optB88-vdW//rev-vdW-DF2 run on BH2OC(CF3)(CHC(CF3)(O)) on Ir(111) (remark: the same calculation in rev-vdW-DF2 missed its lab check; a bond is so stretched that an adsorbate may be little more than its pieces; a lower, chelated state may have been missed; some starts fell apart, so it may be short-lived) finished: E_ads (negative if bound) = -2.15 eV
r2SCAN run on a-InZnO (In:Zn = 1:2), In atom (bonded to 6 O; 3.63 Å from the defect) at two interstitial H from a split H2 (charge 0; as one H on metal and a hydroxyl; the metals nearest to either H are Zn at 1.6 Å, Zn at 2.4 Å, Zn at 2.4 Å, Zn at 2.5 Å and In at 2.6 Å) (remark: such values missed their lab check, which had only other elements; a learned potential made the glass) finished: ¹¹⁵In nuclear quadrupole coupling constant (C_Q) = 200 MHz, EFG tensor asymmetry = 0.39
PBEsol + SOC + Landauer transport run on Mg solute at the Σ5 (310)[001] STGB in bcc W, substituting for W, 6.3 solute atoms per nm² (remark: the same calculation in r2SCAN missed its lab check on pure metals' clean boundaries; the solute changed the boundary's structure; may not be converged) finished: additional specific resistance due to the solute = 1.41 fΩ m², resistance–area product (RA) = 2.65 fΩ m², mean electron reflectance = 68.2 %, Landauer conductance per unit cross-sectional area = 0.2569 ×10¹⁵ S/m²
RPBE on PBEsol geometries run on elemental rhodium in Fm-3m, #225, platinum replacing rhodium at the pure edge (1/2)⟨110⟩ dislocation, Burgers vector 1/2⟨110⟩, line along ⟨112⟩, glide plane (111), one defect per 9.3 Å of line (remark: the same calculation in r2SCAN missed its lab check in other metals) finished: binding energy to the dislocation (positive = attractive) = 0.12 eV
r2SCAN run on a-InGaO (In:Ga = 1:2), O atom (bonded to 2 In and 1 Ga; 3.40 Å from the defect) at interstitial H (charge +1; as a hydroxyl; nearest metals Ga at 2.4 Å, Ga at 2.5 Å, In at 3.0 Å, Ga at 3.2 Å and Ga at 3.3 Å) (remark: such values missed their lab check; a learned potential made the glass; includes a lasting rearrangement of the glass) finished: C_Q (e²qQ/h) of ¹⁷O = -4.45 MHz, EFG tensor asymmetry = 0.86
r2SCAN+rVV10 run on amorphous HfAl2O5, one H2 molecule, at one cell's lowest site, centred 2.3 Å from the nearest atom of the undisturbed glass, closest contact H to O 2.27 Å, at rest (remark: a learned potential made the glass; for the intact gas, which may also react with the glass) finished: sum of the net Bader charges of the molecule's atoms = -0.03 e, internuclear distance of the molecule's bond = 0.760 angstrom, displacement of the most displaced atom of the amorphous host = 0.12 angstrom, strain energy stored in the glass = 0.06 eV
r2SCAN with semicore states run on a-GaZnO (Ga:Zn = 5:1), Zn atom (bonded to 5 O at 1.91 to 2.39 Å), defect-free, quenched sample 7 (remark: such values missed their lab check; a learned potential made the glass; the sign means little, as η is near 1) finished: nuclear quadrupole coupling constant C_Q of ⁶⁷Zn = -25.6 MHz
DD-PBE0 on HSE06 geometries run on C in Fd-3m, Al on C's site next to Be on C's site, charge +1, spin 1, about C3v symmetry, nucleus: Al with 1 Be at 1.94 Å and 6 C at 1.96 to 2.14 Å, part of the defect, 1.96 Å from the atom with the most spin (remark: the isotropic part lacks core polarization) finished: ²⁷Al Fermi contact coupling A_iso = -61.2 MHz, ²⁷Al anisotropic hyperfine constant b (A∥ = a + 2b) = -4.74 MHz
HSE06 run on monoclinic zirconium(IV) oxide in P21/c, #14, nearest-neighbor C_O–Y_Zr pair, charge 0, spin 1/2, on the O site with 3 Zr at a mean 2.09 Å, about C1 symmetry, nucleus: O with 3 Zr at 2.04 to 2.15 Å, 2.74 Å from the atom with the most spin finished: ¹⁷O principal hyperfine coupling constant (smallest in magnitude) = -3.85 MHz, oxygen-17 hyperfine interaction tensor eigenvalue with the middle absolute value = -4.21 MHz, largest-magnitude principal value of the ¹⁷O hyperfine tensor = -15.7 MHz, core contribution to the ¹⁷O Fermi contact term = 2.96 MHz
r2SCAN molecular dynamics run on hydroxylated m-HfO2(-111) slab, 2.3 OH nm⁻² terminal and 2.3 OH nm⁻² bridging, one impact of a neutral 25 eV Ar atom, incident along the normal, on a line that passes 0.89 Å from O 1.8 Å below the top and 1.97 Å from O 1.3 Å below the top, slab at 0 K (remark: the total energy wasn't well conserved; one trajectory, not a mean) finished: final kinetic energy of the remaining atoms after 543 fs = 6.14 eV, final ΔE_pot (t = 543 fs) = 6.35 eV, final energy loss to the surrounding solid through damping after 543 fs = 11.48 eV
r2SCAN run on interstitial O atom in the vicinity of the a-HfO2/a-SiO2 interface, 1.0 Å into the amorphous HfO2 from interface 2, bonded to 2 Hf + 1 O at charge +2, bonded to 2 Hf + 1 Si at charge -2 (remark: one site in one model; the defect moves or rebonds away from this site; not converged with the cell's size; the same calculation in HSE06 missed its lab check) finished: Fermi level above the amorphous HfO2 VBM at which charge states 0 and -2 have equal formation energy = 1.40 eV
r2SCAN+rVV10 run on charge-compensated La-doped HfO2, space group Pbcn (No. 60), 6.25% cation-site doping, 1.56% of O sites vacant, clamped to the polar phase's (111) plane at +3% biaxial strain, in its own lowest orientation, one quasi-random Hf30La2O63 cell finished: unit-cell volume per cation site = 36.68 Å3, average in-plane normal stress, (σ_1 + σ_2)/2, tension positive = 5.1 GPa
r2SCAN run on indium gallium zinc oxide in P2/m, #10, nearest-neighbor Hf_In–V_Ga pair, with its cations ordered, on the In site with 6 O neighbours at a mean 2.19 Å, net spin 1 μB at charge +1 and 2 μB at charge 0, in a metastable form at charge +1 (remark: may be a broken-symmetry spin state; one charge is never the lowest (negative U); one charge would lose its carrier to a band; such values missed their lab check) finished: 1D effective phonon energy ħΩ, charge +1, +1/0 CCD = 18 meV, relaxation energy in charge state 0, from the equilibrium geometry of charge state +1 = 0.34 eV, Huang–Rhys factor in charge state 0, starting from the geometry of charge state +1 = 6.7, 1D effective phonon energy ħΩ, charge 0, +1/0 CCD = 25 meV, full width at half maximum of the emission band at 0 K for electron capture at charge +1 = 0.34 eV
harmonic transition-state theory on optB88-vdW//rev-vdW-DF2 run on surface reaction Al(CH3CH(CH2)CH3)3(a) → Al(CH3CH(CH2)CH3)2(a) + CH3CH(CH2)CH3(a) on Al/Ni-terminated NiAl(110) with a preadsorbed CH2CHCH2 density of 1.8 nm⁻², 1.64 nm² cell (remark: the same calculation in rev-vdW-DF2 missed its lab check on clean surfaces' barriers; the barrier may be too high, as the path starts above the reactants' lowest state; the saddle has no imaginary mode on a rigid slab; the layer rearranges into a higher form than its reference, and a lower one may exist; may be too fast, as any rise to the separated fragments isn't counted) finished: lg(k_fwd/s⁻¹) at 200 °C = 5.1, lg(k_fwd/s⁻¹) at 300 °C = 6.2, lg(k_fwd/s⁻¹) at 400 °C = 7.0
r2SCAN+rVV10 run on fluorinated w-ZnO(10-10) (11.9 F/nm²), ligand transfer F* + CH3COCl → Cl* + CH3COF, which hands Cl to a top Zn atom (originally bonded to 4 F and 1 O), 1.34 nm² cell (remark: other bonds change too; the surface is metastable, as it has a lower form) finished: zero-point vibrational energy correction to the barrier from the adsorbed state = -0.04 eV, ZPE correction to the adsorption energy before reaction = 0.03 eV
r2SCAN+rVV10//rev-vdW-DF2 run on the reaction Si3H8* → SiH3SiH2SiH2* + H* on Ru/Si-terminated CsCl-type RuSi(110) precovered with 12.3 F per nm², 0.97 nm² cell (remark: the same calculation in rev-vdW-DF2 missed its lab check on clean surfaces' barriers; the layer has a lower arrangement that the search missed; the surface itself rearranges; counts from the reactant's rearranged layer; may include a further rebuilding of the surface; the clean surface was searched harder than the layer) finished: coverage-induced shift of the transition-state energy from its clean-surface value, both relative to the gas phase = 2.51 eV
HSE06 run on 2H-MoS2 in P63/mmc, vacancy of Mo next to interstitial H, 2H polytype, at the measured lattice, charge -3, Cs symmetry, local vibrational mode: the 2nd highest of 3, a bend or wag of H across its bond to S (remark: the structure may be metastable in r2SCAN) finished: harmonic frequency = 683 1/cm
ωB97X-D3(BJ) run on the product complex of the gas-phase ligand exchange InH(CH3)2 + AlH3 → InH2(CH3) + AlH2(CH3), singlet finished: r(Al–C) for the bond made in the reaction = 1.95 angstrom, Mayer bond index of the Al-C bond that the reaction creates = 1.09
r2SCAN with half a core hole run on amorphous In-Ga-Zn-O (In:Ga:Zn = 1:3:6), O atom (neighbours Ga at 1.90 Å (which has 4 O), Zn at 2.02 Å (4 O), In at 2.10 Å (5 O), Zn at 2.41 Å (5 O); 2.47 Å from the defect) at an O vacancy (charge 0; the missing O was bonded to 1 In, 1 Ga and 2 Zn; nearest metals Zn at 1.6 Å, Zn at 1.7 Å, In at 2.2 Å, Ga at 2.4 Å and Zn at 2.8 Å) (remark: such values missed their lab check; a learned potential made the glass) finished: O K-edge XANES onset shift (same atom, with defect minus without) = -0.32 eV, O K-edge NEXAFS centroid shift referenced to the same atom without the defect = -0.28 eV
r2SCAN on r2SCAN+rVV10 geometries run on bare In0.5Ga0.5As (110) substrate, C atom (bonded to 2 C and N) of intact adsorbed aniline, coverage 0.69 per nm² (remark: the alloy is an ordered stand-in; less sure, as electrons probably drifted into a level that the hole pulls down) finished: final-state Bader charge of C, including the core-hole charge = -0.88 e, change in adsorbate Bader electron population from the ground state to the core-hole state (overestimates electron transfer) = 0.26
HSE06 on r2SCAN geometries run on a-InZnO (In:Zn = 5:1), O atom (neighbours In at 2.18 Å (which has 6 O), In at 2.19 Å (5 O), In at 2.21 Å (5 O), In at 2.36 Å (5 O); 3.35 Å from the defect) at an O vacancy holding one H (charge +1; as H on metal; the missing O was bonded to 1 In and 2 Zn; nearest metals Zn at 1.8 Å, Zn at 1.9 Å, In at 2.0 Å, In at 3.2 Å and In at 3.7 Å) (remark: such values missed their lab check; a learned potential made the glass; the sign means little, as η is near 1) finished: C_Q (e²qQ/h) of ¹⁷O = 2.02 MHz, EFG tensor asymmetry = 0.96
r2SCAN run on a-GaZnO (Ga:Zn = 1:1), Ga atom (bonded to 4 O; 3.42 Å from the defect) at an O vacancy holding two H (charge 0; as two H on metals; the missing O was bonded to 2 Ga and 1 Zn; nearest metals Ga at 1.8 Å, Ga at 2.1 Å, Zn at 2.1 Å, Ga at 3.5 Å and Zn at 3.7 Å) (remark: such values missed their lab check; a learned potential made the glass) finished: ⁷¹Ga quadrupole coupling C_Q (eQV_zz/h) = 15.2 MHz, EFG tensor asymmetry = 0.53
r2SCAN+rVV10 run on GaN(0001), with NH2 on three in four of the top Ga atoms and NH3 on the rest, after replacing 2.9 NH2 per nm² by Cl, reaction NH2(surface) + HCl(g) → Cl(surface) + NH3(g), 1.05 nm² cell (remark: not checked against measurements; the polar slab has an unscreened field) finished: mean energy of reaction for building up this coverage from zero = -1.16 eV, coverage-averaged reaction energy, 1.0 nm⁻² → this coverage = -1.07 eV
RPBE//rev-vdW-DF2 run on step AlH3I* + Cu* -> AlH2I* + CuH* over Al/Cu-terminated θ CuAl2(101) (remark: this method puts whole depositions too far uphill) finished: reaction energy for separately adsorbed reactants and products = -0.26 eV